First-principles data

| formula | case | method | remark | BE(F 1s) relative to E<sub>vac</sub> of the surface prior to adsorption (single-line experimental calibration) [eV] |
|---|---|---|---|---|
| bare β-Si3N4(0001) | F atom (bonded to C; one of 6 alike) of intact adsorbed hexafluoroacetylacetone (enol), coverage 0.67 per nm² | r2SCAN ΔSCF on r2SCAN+rVV10 geometries | its lab check passed, but had no case like this; the surface is metastable, as it has a lower form; at best metastable, as a reacted form is lower | 693.51 |